Simulation summary

We ran DD-RSH-CAM with spin-orbit coupling on pyrochlore lanthanum hafnium oxide and found that its computed excess of the least direct gap over the band gap by DD-RSH-CAM is 0.00 eV. When Cu4PSe4I (space group I-4) is calculated with DD-RSH-CAM with spin-orbit coupling, the computed excess of the least direct gap over the band gap by DD-RSH-CAM is 0.00 eV. We ran DD-RSH-CAM with spin-orbit coupling on CdZn4Te4S (space group Imm2) and found that its computed excess of the least direct gap over the band gap by DD-RSH-CAM is 0.00 eV. We ran DD-RSH-CAM with spin-orbit coupling on W3Cl2F14 (space group P-1) and found that its computed excess of the least direct gap over the band gap by DD-RSH-CAM is 0.04 eV. We ran DD-RSH-CAM with spin-orbit coupling on Ba2CdAs2 (space group Pnma) and found that its computed excess of the least direct gap over the band gap by DD-RSH-CAM is 0.00 eV. We ran DD-RSH-CAM with spin-orbit coupling on AcI3 (space group P63/mmc) and found that its computed excess of the least direct gap over the band gap by DD-RSH-CAM is 0.00 eV. We ran DD-RSH-CAM with spin-orbit coupling on Sr2AgAsTe (space group P63/mmc) and found that its computed excess of the least direct gap over the band gap by DD-RSH-CAM is 0.00 eV. When AlHfF7 (space group P2_1/c) is calculated with DD-RSH-CAM with spin-orbit coupling, the computed excess of the least direct gap over the band gap by DD-RSH-CAM is 0.00 eV.